Relaxed structures from a DFT study of a regular Zn-O bond near the interface of amorphous Al2O3 on ZnO(11-20)

They can include metastable forms and reference structures, such as a clean host or a free molecule. Learned potentials proposed many of the starting structures, and made any amorphous part.

A reaction's end (Al50H2O139Zn64), relaxed in r2SCAN:
255
Lattice="11.2082 0 0 0 10.4233 0 0 0 24.4161" pbc="T T T"
Zn 7.502 2.727 0.26
O 3.933 7.18 0.521
O 9.69 1.749 0.603
Zn 3.818 5.181 0.622
O 7.557 10.074 0.584
Zn 9.55 10.22 0.597
O 7.532 4.641 0.697
Zn 1.864 2.639 0.809
O 1.862 4.634 0.764
O 9.462 7.294 0.848
Zn 1.98 7.929 0.773
Zn 7.629 7.952 0.814
O 1.988 9.832 0.806
Zn 3.733 0.092 0.937
O 3.779 2.1 0.856
Zn 9.294 5.264 0.951
O 6.724 2.107 2.184
Zn 6.727 0.15 2.294
Zn 10.346 2.542 2.266
O 4.723 4.67 2.289
Zn 6.629 5.234 2.257
Zn 4.82 7.829 2.255
O 4.875 9.818 2.332
O 10.379 9.787 2.345
O 1.037 1.982 2.401
Zn 4.882 2.705 2.401
O 10.404 4.538 2.375
O 1.121 7.2 2.439
O 6.676 7.229 2.354
Zn 10.476 7.832 2.433
Zn 1.027 10.418 2.355
Zn 1.031 5.25 2.474
O 3.907 1.985 3.948
O 9.472 1.981 3.934
Zn 7.613 2.643 3.852
O 7.582 4.615 3.912
O 3.909 7.224 3.905
O 7.61 9.811 3.888
Zn 3.904 0.001 3.953
Zn 9.475 0.004 3.959
Zn 2.03 2.589 3.99
O 2.022 4.568 4.006
Zn 3.869 5.248 3.958
Zn 9.456 5.186 4.001
O 9.482 7.166 3.996
Zn 7.62 7.826 3.963
Zn 2.046 7.855 4.03
O 2.03 9.824 3.979
O 6.715 1.973 5.504
Zn 10.433 2.58 5.545
Zn 6.692 5.206 5.547
Zn 4.84 7.808 5.549
O 4.844 9.782 5.548
Zn 6.709 10.416 5.533
O 1.096 1.963 5.606
Zn 4.849 2.602 5.564
O 4.821 4.581 5.551
O 10.433 4.556 5.587
Zn 1.087 5.19 5.626
O 1.103 7.169 5.622
O 6.702 7.183 5.586
Zn 10.439 7.793 5.592
O 10.429 9.773 5.56
Zn 1.084 10.41 5.593
Zn 7.662 2.56 7.129
O 7.649 4.537 7.135
O 7.65 9.755 7.133
O 3.918 1.947 7.169
O 9.529 1.931 7.179
Zn 2.048 2.568 7.221
O 2.04 4.544 7.221
Zn 3.902 5.178 7.186
Zn 9.517 5.157 7.228
O 9.513 7.136 7.2
O 3.914 7.154 7.17
Zn 2.046 7.779 7.239
Zn 7.651 7.78 7.202
O 2.038 9.755 7.186
Zn 3.901 10.391 7.157
Zn 9.514 10.376 7.201
Zn 6.723 5.152 8.748
O 4.859 9.735 8.741
O 6.753 1.908 8.762
Zn 10.483 2.522 8.793
Zn 4.892 2.554 8.766
O 4.854 4.531 8.791
O 10.467 4.499 8.826
O 6.729 7.127 8.834
Zn 4.863 7.763 8.784
Zn 10.475 7.75 8.793
O 10.455 9.725 8.806
Zn 6.726 10.35 8.769
Zn 1.105 10.367 8.807
O 1.153 1.922 8.86
Zn 1.121 5.131 8.862
O 1.134 7.116 8.866
O 7.678 4.482 10.311
O 7.677 9.668 10.333
Zn 3.919 10.36 10.345
O 3.997 1.92 10.387
O 9.585 1.856 10.421
Zn 7.722 2.506 10.355
Zn 3.932 5.123 10.42
O 9.545 7.042 10.373
O 3.974 7.102 10.413
Zn 7.684 7.704 10.448
O 2.067 9.687 10.368
Zn 2.126 2.529 10.476
O 2.063 4.512 10.468
Zn 9.559 5.046 10.496
Zn 2.102 7.714 10.467
Zn 9.538 10.285 10.479
O 4.956 9.727 11.89
O 6.817 1.823 12.031
Zn 10.636 2.348 12.007
Zn 6.83 5.073 11.991
Zn 10.439 7.611 11.998
O 1.317 1.777 12.141
Zn 4.907 2.474 12.055
O 10.547 4.333 12.088
O 4.929 4.494 12.061
Zn 4.877 7.736 12.052
O 10.46 9.648 12.084
Zn 1.216 10.243 12.061
Zn 6.844 10.212 12.057
Zn 1.183 5.063 12.206
O 1.265 7.085 12.214
O 6.733 7.054 12.218
O 8.035 4.128 13.131
O 9.238 6.512 13.167
H 0.459 8.549 13.243
O 8.086 9.233 13.185
O 2.716 9.381 13.191
O 9.322 1.523 13.432
O 3.752 1.592 13.37
Al 7.775 2.444 13.424
O 2.499 4.153 13.363
O 3.785 6.761 13.41
Al 4.188 10.307 13.476
Al 4.036 5.002 13.562
Al 7.853 7.534 13.568
Al 2.321 7.738 13.621
Al 9.688 4.834 13.657
H 0.606 9.088 13.715
Al 2.201 2.393 13.757
Al 9.577 9.939 13.92
O 0.588 2.865 14.368
O 0.22 5.558 14.39
O 5.566 9.969 14.435
O 11.104 0.236 14.652
O 6.798 2.004 14.816
Al 10.407 1.945 14.862
O 4.925 4.221 14.853
O 9.97 8.319 14.885
O 9.536 3.711 15.095
Al 11.207 7.073 15.242
Al 1.272 4.334 15.337
O 7.519 7.298 15.32
O 1.491 8.071 15.259
Al 6.793 0.271 15.38
O 8.552 10.383 15.514
O 2.434 0.379 15.748
O 2.718 5.541 15.722
O 2.528 2.988 15.78
Al 1.01 9.86 15.802
Al 6.168 3.223 15.952
Al 3.787 4.166 16.257
O 6.865 4.858 16.263
O 4.967 7.723 16.325
Al 8.966 7.763 16.286
Al 6.286 6.526 16.428
O 10.128 1.809 16.622
O 10.299 6.632 16.686
Al 9.957 3.565 16.81
Al 3.173 1.524 16.877
O 4.663 2.702 16.945
O 0.361 4.339 16.922
Al 3.406 6.763 16.97
O 6.329 0.086 17.062
Al 9.437 0.17 17.1
O 11.09 9.738 17.258
O 7.287 2.752 17.358
O 4.537 5.395 17.47
Al 5.017 9.139 17.617
O 8.692 8.793 17.672
O 1.713 6.797 17.776
O 3.944 0.092 17.878
Al 7.42 4.584 17.927
Al 0.169 5.9 18.031
O 7.198 6.589 17.999
Al 7.014 1.268 18.233
O 9.188 4.438 18.175
O 2.136 1.612 18.441
O 3.852 7.921 18.395
O 8.66 0.73 18.635
O 2.763 4.166 18.877
Al 7.575 8.094 18.874
Al 11.096 9.034 18.905
Al 4.49 4.505 19.035
Al 1.308 3.059 19.111
O 6.129 9.109 19.141
Al 2.823 0.157 19.21
O 6.25 4.183 19.237
O 10.667 7.314 19.16
Al 2.356 7.665 19.17
O 1.626 9.258 19.335
O 10.849 2.392 19.382
O 0.378 4.757 19.456
Al 9.951 3.952 19.774
O 6.267 1.486 19.918
Al 9.665 1.267 20.1
O 10.369 9.955 20.228
O 8.623 2.778 20.328
Al 5.71 10.265 20.444
Al 6.948 3.142 20.526
O 2.186 6.658 20.515
O 8.132 7.735 20.503
Al 2.306 4.816 20.677
Al 9.774 6.96 20.673
O 3.906 10.316 20.672
O 4.177 4.74 20.786
O 1.763 3.043 20.882
O 9.446 5.231 20.929
O 6.855 4.388 21.817
O 11.019 7.617 21.793
O 6.631 9.664 21.835
O 10.132 1.197 21.994
Al 10.868 9.954 21.985
O 1.369 0.182 22.052
Al 5.264 5.094 22.109
O 5.44 6.855 22.148
Al 7.087 7.795 22.117
Al 1.636 1.988 22.223
Al 1.592 7.095 22.167
O 1.817 5.272 22.377
Al 3.125 10.126 22.353
Al 8.619 4.947 22.528
O 2.914 8.286 22.555
O 3.287 1.591 22.74
O 8.464 6.801 22.792
O 8.756 3.303 23.131
Al 10.107 2.289 23.39
Al 4.566 7.936 23.413
O 0.663 2.81 23.51
O 4.61 4.187 23.511
O 10.162 9.227 23.456
O 6.113 1.588 23.63
O 10.283 5.32 23.609
Al 10.221 7.363 23.565
O 4.508 9.823 23.579
Al 6.352 10.178 23.603
Al 4.545 2.411 23.679
Al 0.827 5.061 23.78
O 6.38 8.262 23.809
O 0.865 6.981 23.935

A reaction's end (Al50H2O139Zn64), relaxed in r2SCAN:
255
Lattice="11.2082 0 0 0 10.4233 0 0 0 24.4161" pbc="T T T"
Zn 7.513 2.722 0.261
O 3.933 7.18 0.519
O 9.679 1.749 0.601
Zn 3.82 5.181 0.622
O 7.557 10.072 0.591
Zn 9.55 10.218 0.6
O 7.537 4.635 0.701
Zn 1.859 2.638 0.802
O 1.861 4.636 0.759
O 9.463 7.298 0.85
Zn 1.982 7.934 0.772
Zn 7.629 7.952 0.819
O 1.988 9.835 0.808
Zn 3.734 0.093 0.938
O 3.777 2.1 0.853
Zn 9.296 5.266 0.949
O 6.722 2.105 2.189
Zn 6.727 0.148 2.302
Zn 10.342 2.54 2.266
O 4.724 4.668 2.288
Zn 6.631 5.229 2.258
Zn 4.821 7.828 2.254
O 4.874 9.818 2.336
O 1.035 1.984 2.397
Zn 4.88 2.704 2.4
O 10.403 4.537 2.374
O 1.12 7.2 2.432
O 6.677 7.226 2.357
Zn 10.476 7.834 2.438
O 10.378 9.789 2.352
Zn 1.026 10.42 2.356
Zn 1.03 5.249 2.47
O 3.905 1.984 3.948
O 9.472 1.979 3.938
Zn 7.612 2.64 3.856
O 7.582 4.612 3.915
O 3.909 7.225 3.903
O 7.609 9.809 3.897
Zn 3.903 0 3.958
Zn 9.476 0.002 3.972
Zn 2.027 2.588 3.988
O 2.023 4.567 3.999
Zn 3.87 5.248 3.956
Zn 9.455 5.185 4
O 9.483 7.165 4.001
Zn 7.62 7.825 3.967
Zn 2.045 7.857 4.021
O 2.027 9.826 3.983
O 6.715 1.971 5.509
O 4.822 4.579 5.548
Zn 6.692 5.205 5.549
Zn 4.843 7.809 5.546
Zn 6.712 10.414 5.544
O 1.09 1.964 5.603
Zn 4.848 2.6 5.565
Zn 10.427 2.577 5.555
O 10.428 4.555 5.589
Zn 1.081 5.192 5.613
O 1.098 7.169 5.609
O 6.704 7.182 5.591
Zn 10.432 7.79 5.604
O 4.845 9.783 5.554
O 10.423 9.771 5.581
Zn 1.077 10.411 5.596
Zn 7.658 2.559 7.136
O 7.637 4.538 7.143
O 7.645 9.75 7.15
O 3.921 1.948 7.172
O 9.523 1.923 7.188
Zn 2.046 2.549 7.221
O 2.049 4.531 7.196
Zn 9.51 5.148 7.232
Zn 3.908 5.18 7.181
O 9.505 7.132 7.214
O 3.913 7.156 7.162
Zn 2.05 7.8 7.214
Zn 7.64 7.775 7.215
O 2.037 9.775 7.193
Zn 3.906 10.393 7.167
Zn 9.512 10.369 7.232
O 6.745 1.909 8.767
Zn 10.473 2.51 8.81
Zn 4.883 2.556 8.777
O 4.837 4.536 8.799
O 10.452 4.485 8.825
Zn 1.142 5.11 8.812
Zn 6.706 5.152 8.754
O 1.146 7.134 8.82
O 6.704 7.128 8.845
Zn 10.46 7.749 8.809
Zn 4.836 7.762 8.791
O 4.851 9.735 8.76
O 10.452 9.722 8.846
Zn 1.105 10.366 8.828
Zn 6.722 10.351 8.785
O 1.149 1.924 8.866
O 7.649 4.463 10.32
O 9.584 1.813 10.438
O 3.988 1.917 10.393
Zn 7.722 2.478 10.362
Zn 3.904 5.122 10.429
O 3.937 7.105 10.42
O 9.491 7.098 10.42
O 2.041 9.697 10.406
O 7.681 9.693 10.355
Zn 3.893 10.36 10.358
Zn 2.112 2.523 10.495
O 2.052 4.499 10.494
Zn 9.503 5.043 10.5
H 0.019 6.268 10.512
Zn 2.067 7.731 10.471
Zn 7.644 7.73 10.459
H 0.413 5.648 10.619
Zn 9.567 10.239 10.55
O 4.927 9.721 11.907
O 6.793 1.817 12.033
Zn 10.637 2.335 12.012
Zn 6.802 5.074 11.996
Zn 4.861 7.732 12.05
Zn 4.889 2.484 12.057
O 10.503 4.297 12.114
O 4.905 4.503 12.072
Zn 10.44 7.62 12.106
Zn 6.815 10.211 12.071
O 1.315 1.769 12.161
O 6.712 7.055 12.231
O 10.526 9.596 12.206
Zn 1.206 10.22 12.155
Zn 1.15 5.068 12.333
O 1.226 7.177 12.296
O 7.983 4.119 13.149
O 9.209 6.485 13.193
O 8.086 9.236 13.169
O 2.68 9.415 13.227
O 9.303 1.521 13.427
O 3.755 1.602 13.386
Al 7.751 2.429 13.423
O 2.498 4.147 13.399
O 3.771 6.772 13.417
Al 4.175 10.317 13.496
Al 4.029 5.013 13.584
Al 7.84 7.541 13.572
Al 2.315 7.765 13.613
Al 9.635 4.801 13.658
Al 2.193 2.377 13.773
Al 9.593 9.931 13.906
O 0.585 2.863 14.386
O 0.221 5.529 14.363
O 5.56 9.961 14.442
O 11.099 0.254 14.617
O 6.793 1.99 14.826
O 9.955 8.32 14.825
Al 10.396 1.943 14.854
O 4.927 4.221 14.861
O 9.517 3.7 15.098
O 1.385 8.118 15.126
Al 11.168 7.063 15.165
Al 1.278 4.329 15.342
O 7.516 7.322 15.329
Al 6.792 0.259 15.387
O 8.553 10.361 15.518
O 2.425 0.383 15.728
O 2.728 5.545 15.726
Al 0.993 9.86 15.725
O 2.523 2.989 15.803
Al 6.171 3.221 15.953
Al 3.791 4.157 16.267
O 6.872 4.861 16.263
O 4.968 7.714 16.334
Al 8.977 7.803 16.264
Al 6.3 6.53 16.431
O 10.125 1.809 16.617
O 10.302 6.653 16.646
Al 9.952 3.565 16.808
Al 3.168 1.514 16.871
O 4.667 2.687 16.941
O 0.349 4.354 16.909
Al 3.43 6.746 16.989
O 6.33 0.08 17.07
Al 9.441 0.176 17.097
O 11.088 9.732 17.22
O 7.289 2.755 17.361
O 4.546 5.379 17.479
Al 5.02 9.131 17.627
O 1.718 6.819 17.749
O 8.7 8.79 17.679
O 3.933 0.074 17.864
Al 7.419 4.588 17.931
Al 0.169 5.914 18.003
O 7.188 6.585 18.013
Al 7.016 1.269 18.234
O 9.188 4.446 18.17
O 2.144 1.614 18.444
O 3.869 7.902 18.415
O 8.664 0.734 18.632
O 2.768 4.168 18.881
Al 7.58 8.091 18.877
Al 11.098 9.039 18.875
Al 4.495 4.501 19.047
Al 1.313 3.062 19.112
O 10.673 7.316 19.139
O 6.135 9.108 19.147
Al 2.825 0.155 19.206
O 6.253 4.178 19.244
Al 2.354 7.668 19.162
O 1.626 9.26 19.32
O 10.853 2.398 19.373
O 0.382 4.765 19.436
Al 9.959 3.96 19.766
O 6.275 1.484 19.922
Al 9.673 1.27 20.094
O 10.379 9.958 20.208
O 8.632 2.784 20.324
Al 5.718 10.264 20.448
Al 6.958 3.141 20.53
O 2.178 6.66 20.506
O 8.143 7.737 20.505
Al 2.306 4.821 20.677
Al 9.788 6.967 20.658
O 3.912 10.316 20.666
O 4.178 4.743 20.793
O 1.758 3.05 20.884
O 9.459 5.239 20.926
O 6.863 4.39 21.818
O 11.023 7.636 21.782
O 6.637 9.664 21.839
O 1.374 0.177 22.042
O 10.133 1.189 21.985
Al 10.871 9.943 21.971
Al 5.271 5.094 22.113
O 5.447 6.855 22.148
Al 7.093 7.796 22.12
Al 1.639 1.983 22.219
Al 1.595 7.104 22.159
Al 3.131 10.126 22.348
O 1.817 5.281 22.376
Al 8.63 4.95 22.524
O 2.922 8.287 22.548
O 3.292 1.591 22.733
O 8.466 6.802 22.797
O 8.768 3.305 23.125
Al 10.109 2.279 23.385
Al 4.57 7.936 23.413
O 0.666 2.789 23.51
O 4.614 4.186 23.512
O 10.16 9.232 23.453
O 6.117 1.588 23.632
O 10.288 5.328 23.608
Al 10.217 7.37 23.564
O 4.51 9.824 23.579
Al 6.355 10.177 23.607
Al 4.547 2.41 23.678
Al 0.831 5.084 23.782
O 6.381 8.262 23.813
O 0.866 6.995 23.928

A reaction's end (Al50H2O139Zn64), relaxed in r2SCAN:
255
Lattice="11.2082 0 0 0 10.4233 0 0 0 24.4161" pbc="T T T"
Zn 7.494 2.731 0.26
O 3.927 7.183 0.524
O 9.707 1.749 0.598
Zn 3.816 5.185 0.621
O 7.562 10.078 0.58
Zn 9.556 10.221 0.592
O 7.535 4.645 0.701
Zn 1.866 2.64 0.801
O 1.86 4.632 0.759
O 9.465 7.298 0.85
Zn 1.973 7.933 0.761
Zn 7.631 7.952 0.809
O 1.988 9.836 0.8
Zn 3.733 0.095 0.941
O 3.781 2.103 0.858
Zn 9.297 5.267 0.954
O 6.734 2.111 2.187
Zn 4.828 7.833 2.248
Zn 6.74 0.152 2.294
Zn 10.353 2.545 2.263
O 4.73 4.675 2.284
Zn 6.636 5.241 2.262
O 4.885 9.823 2.33
O 10.385 9.792 2.345
O 1.046 1.986 2.398
Zn 4.891 2.711 2.397
O 10.41 4.542 2.377
O 1.129 7.205 2.434
O 6.685 7.236 2.358
Zn 10.484 7.837 2.431
Zn 1.033 10.422 2.353
Zn 1.038 5.254 2.468
O 3.923 1.993 3.949
O 9.486 1.988 3.937
Zn 7.627 2.65 3.853
O 7.594 4.622 3.916
O 3.926 7.231 3.903
O 7.625 9.819 3.89
Zn 3.921 0.009 3.954
Zn 9.491 0.011 3.964
Zn 2.044 2.596 3.982
O 2.035 4.575 4
Zn 9.469 5.192 4.005
Zn 3.883 5.254 3.957
O 9.498 7.173 4.002
Zn 7.636 7.834 3.964
Zn 2.064 7.864 4.016
O 2.046 9.833 3.975
Zn 6.732 0.004 5.538
O 6.734 1.984 5.511
Zn 10.451 2.587 5.546
O 4.84 4.591 5.549
Zn 4.867 7.817 5.538
O 4.867 9.791 5.547
O 1.115 1.974 5.602
Zn 4.867 2.612 5.562
O 10.451 4.565 5.59
Zn 1.107 5.198 5.623
Zn 6.712 5.215 5.556
O 1.127 7.177 5.611
O 6.729 7.193 5.597
Zn 10.465 7.804 5.59
O 10.451 9.784 5.568
Zn 1.108 10.421 5.593
Zn 7.684 2.571 7.135
O 7.669 4.549 7.145
O 7.681 9.77 7.136
O 9.553 1.946 7.187
O 3.94 1.956 7.17
Zn 2.07 2.58 7.216
O 2.065 4.558 7.218
Zn 3.928 5.19 7.189
Zn 9.537 5.163 7.231
O 9.548 7.144 7.206
O 3.955 7.169 7.17
Zn 2.084 7.794 7.213
Zn 7.689 7.795 7.205
O 2.065 9.77 7.187
Zn 3.931 10.401 7.16
Zn 9.546 10.39 7.215
O 4.904 9.748 8.739
O 1.164 1.939 8.849
O 6.785 1.922 8.775
Zn 10.499 2.55 8.804
Zn 4.921 2.562 8.763
O 4.887 4.538 8.787
O 10.483 4.529 8.842
Zn 6.753 5.167 8.767
O 1.166 7.134 8.838
Zn 4.957 7.775 8.756
Zn 10.5 7.755 8.79
O 10.479 9.732 8.828
Zn 1.129 10.385 8.812
Zn 6.775 10.365 8.782
Zn 1.147 5.148 8.86
O 6.819 7.141 8.862
O 7.702 4.513 10.339
O 7.73 9.671 10.341
Zn 3.947 10.382 10.331
O 4.011 1.935 10.379
O 9.599 1.886 10.431
Zn 7.734 2.531 10.381
Zn 3.949 5.11 10.417
O 4.077 7.083 10.366
Zn 2.247 7.757 10.352
O 2.095 9.719 10.372
Zn 2.137 2.542 10.465
O 2.075 4.519 10.465
Zn 9.588 5.065 10.522
O 9.636 7.077 10.46
Zn 7.751 7.71 10.507
Zn 9.578 10.326 10.505
Zn 10.84 7.853 11.757
O 4.934 9.707 11.89
O 6.789 1.766 12.008
Zn 10.644 2.338 12.039
Zn 6.846 5.052 12.039
Zn 4.871 7.714 12.044
Zn 6.83 10.173 12.041
O 1.34 1.82 12.132
Zn 4.897 2.464 12.064
O 10.524 4.346 12.122
O 4.933 4.485 12.072
O 1.508 7.087 12.072
O 10.577 9.751 12.119
Zn 1.279 10.284 12.13
Zn 1.167 5.085 12.203
O 6.716 7.043 12.246
O 8.024 3.995 13.112
O 8.102 9.189 13.145
H 9.779 6.844 13.245
O 2.683 9.396 13.213
H 10.81 7.403 13.275
O 9.307 1.474 13.425
O 3.744 1.583 13.381
Al 7.736 2.335 13.421
O 2.48 4.171 13.372
O 8.937 6.299 13.476
O 3.825 6.77 13.459
Al 4.18 10.296 13.483
Al 4.03 5.003 13.564
Al 2.33 7.73 13.564
Al 9.645 4.651 13.739
Al 7.685 7.572 13.686
Al 2.192 2.408 13.759
Al 9.569 9.896 13.932
O 0.55 2.822 14.366
O 0.132 5.445 14.415
O 5.577 9.919 14.413
O 11.089 0.186 14.625
O 6.721 1.975 14.806
Al 10.386 1.867 14.887
O 4.901 4.22 14.864
O 9.791 8.333 14.965
Al 11.061 7.066 15.077
O 1.334 8.067 15.058
O 9.479 3.579 15.166
Al 6.757 0.256 15.4
Al 1.23 4.302 15.354
O 7.369 7.353 15.419
O 8.518 0.018 15.512
O 2.511 2.948 15.746
Al 0.983 9.794 15.734
O 2.419 0.309 15.763
O 2.671 5.51 15.767
Al 6.145 3.213 15.948
Al 3.754 4.14 16.257
O 6.853 4.848 16.267
O 4.876 7.723 16.343
Al 8.882 7.678 16.361
Al 6.174 6.484 16.497
O 10.275 6.586 16.634
O 10.184 1.729 16.662
Al 3.143 1.484 16.869
O 4.634 2.69 16.948
Al 9.963 3.469 16.869
O 0.358 4.275 16.959
Al 3.371 6.744 16.996
O 6.289 0.063 17.076
Al 9.424 0.112 17.097
O 11.082 9.678 17.23
O 7.272 2.725 17.347
O 4.565 5.402 17.449
Al 4.977 9.117 17.646
O 8.669 8.783 17.7
O 1.684 6.838 17.763
O 3.913 0.072 17.898
Al 7.421 4.55 17.918
Al 0.145 5.904 17.992
O 7.189 6.582 18.014
Al 6.999 1.246 18.233
O 9.179 4.412 18.18
O 2.121 1.621 18.432
O 3.855 7.877 18.455
O 8.648 0.719 18.631
O 2.76 4.191 18.838
Al 7.549 8.091 18.9
Al 11.086 9.024 18.887
Al 4.49 4.505 19.025
Al 1.292 3.084 19.07
O 10.64 7.306 19.14
Al 2.794 0.17 19.226
O 6.244 4.169 19.229
Al 2.333 7.672 19.182
O 6.106 9.103 19.161
O 1.608 9.263 19.348
O 10.836 2.406 19.368
O 0.37 4.775 19.45
Al 9.946 3.959 19.784
O 6.258 1.48 19.92
Al 9.657 1.266 20.084
O 10.364 9.955 20.216
O 8.616 2.776 20.329
Al 6.941 3.135 20.526
O 2.158 6.658 20.517
O 8.122 7.731 20.52
Al 5.692 10.266 20.456
Al 2.288 4.823 20.662
Al 9.768 6.957 20.663
O 3.889 10.328 20.683
O 1.761 3.048 20.849
O 4.164 4.744 20.771
O 9.434 5.232 20.936
O 6.841 4.387 21.812
O 11.006 7.606 21.788
O 6.621 9.665 21.842
O 1.36 0.195 22.046
O 10.127 1.204 21.983
Al 10.861 9.963 21.975
Al 5.25 5.095 22.1
Al 7.077 7.794 22.129
Al 1.63 2.005 22.203
O 5.429 6.856 22.152
Al 1.58 7.09 22.17
O 1.813 5.266 22.373
Al 3.11 10.132 22.36
Al 8.605 4.948 22.536
O 2.9 8.289 22.558
O 3.273 1.604 22.742
O 8.444 6.796 22.812
O 8.742 3.3 23.131
Al 10.101 2.294 23.381
Al 4.554 7.94 23.414
O 10.162 9.228 23.447
O 0.656 2.833 23.491
O 4.601 4.19 23.506
O 6.105 1.591 23.633
O 10.275 5.316 23.608
Al 10.215 7.36 23.561
O 4.497 9.829 23.579
Al 6.345 10.18 23.607
Al 4.538 2.416 23.678
Al 0.819 5.042 23.771
O 6.366 8.266 23.819
O 0.857 6.975 23.932
